{"formula": "AlN(10-10) slab whose top Al atoms each carry one OH and whose top N atoms each carry one H", "case": "recoil ejection of Al(OH) from the surface, Al(OH) recoiling as a unit along the outward normal, bound to the surface by 3 Al–N bonds, its Al initially 2.16 Å below the uppermost atom, 0.93 nm² supercell at 0 K", "xc": "r2SCAN molecular dynamics", "remark": "not checked against measurements", "estimated asymptotic outward kinetic energy of Al(OH) for an initial recoil energy of 15.55 eV [eV]": 0.74, "estimated asymptotic outward kinetic energy of Al(OH) for an initial recoil energy of 17.49 eV [eV]": 3.43}
{"formula": "wurtzite-type AlN with magnesium substituted on 16.7% and titanium on 16.7% of the cation sites", "case": "(0001) epitaxial film, +2% biaxial strain, alloy modeled by one Al32Mg8Ti8N48 SQS, polarization reversal of 48 formula units along the lowest path found without constraints", "xc": "HSE06 on r2SCAN+rVV10 geometries", "computed band-gap energy (at the transition state) [eV]": 2.73}
{"formula": "freestanding (111)-oriented ZrO2 thin film 5 cation layers thick, cut from the ferroelectric orthorhombic Pca2_1 phase", "case": "polar c axis, 1 O adsorbed as peroxide per 46 Å² cell on each surface", "xc": "r2SCAN+rVV10", "remark": "not checked against measurements; it may have no barrier to the lower form; only metastable", "bulk-referenced out-of-plane strain between cation planes 3 and 4 (labeled from the face with positive bound polarization charge) [%]": 0.6, "bulk-referenced out-of-plane strain between cation planes 4 and 5 (labeled from the face with positive bound polarization charge) [%]": 0.7}
{"formula": "polar Pca2₁ HfO2 containing Ca on 6.25% of cation sites together with compensating O-site vacancies on 3.12% of O sites", "case": "(111) film, εxx = εyy = -2%, single SQS cell (Hf30Ca2O62)", "xc": "r2SCAN+rVV10", "mean Bader charge on Ca atoms [e]": 1.57, "mean Bader charge on O atoms [e]": -1.36}
{"formula": "β-Si3N4", "sg": "#176", "case": "complex formed by boron incorporated on the silicon sublattice and a silicon antisite on the nitrogen site (B_Si–Si_N), charge +1, spin 1/2, on the N site with 3 Si at a mean 1.73 Å, about C1 symmetry, nucleus: Si with 3 N at 1.71 to 1.72 Å and 1 Si at 2.21 Å, 2.21 Å from the atom with the most spin", "xc": "r2SCAN on HSE06 geometries", "net unpaired spin inside the atomic Voronoi polyhedron [electrons]": 0.028}
{"formula": "NbSi2", "sg": "P6222", "case": "free-standing 1.2 nm thick (10-10) film, 17 atomic layers, both faces Si-terminated and cut 0.66 Å above the next Si layer, 300 K, current along [1-210], by projection on atomic spheres", "xc": "r2SCAN meta-GGA", "relative contribution of atomic layer 13 from the top (silicon) to the ballistic conductance [%]": 1.3, "relative contribution of atomic layer 14 from the top (silicon) to the ballistic conductance [%]": 1.5, "relative contribution of atomic layer 15 from the top (niobium) to the ballistic conductance [%]": 19.2, "relative contribution of atomic layer 16 from the top (silicon) to the ballistic conductance [%]": 0.9, "relative contribution of atomic layer 17 from the top (silicon) to the ballistic conductance [%]": 5.4}
{"formula": "pristine TiN(100)", "case": "surface N atom (bonded to 5 Ti, and to Zr of the adsorbate; 0.1 Å above the adsorbate-free surface's top heavy atom) beside the adsorbed product of the step ZrCp(NMe2)3 → Zr(C5H5)(NMe2)2* + NMe2*, areal coverage of 0.86 per square nanometer", "xc": "r2SCAN on r2SCAN+rVV10 geometries", "remark": "the program warned about the relaxation's electronic state; the product may have lower forms", "ground-state partial charge on N from Bader analysis [e]": -1.92, "net Bader charge of the core-ionized nitrogen atom, core-hole charge included [e]": -1.59}
{"formula": "reaction Ti(CH3)2Cp2* → Ti(cyclo[CCHCHCHCH])(CH3)2(Cp)* + H* on Si-terminated C54-TiSi2(111) precovered with 13.2 H per nm²", "case": "slab cell with a surface area of 1.82 nm²", "xc": "optB88-vdW//rev-vdW-DF2", "remark": "the same calculation in rev-vdW-DF2 missed its lab check on clean surfaces' barriers; the surface itself rearranges; the layer rearranges into a lower form than its reference; the layer has a lower arrangement that the search missed; counts from the reactant's rearranged layer; the top may be too high, as its layer is in a higher form than the reactant's; the search may have missed a lower arrangement of the layer; may include a further rebuilding of the surface", "barrier height from the adsorbed reactant to the transition state [eV]": 1.74}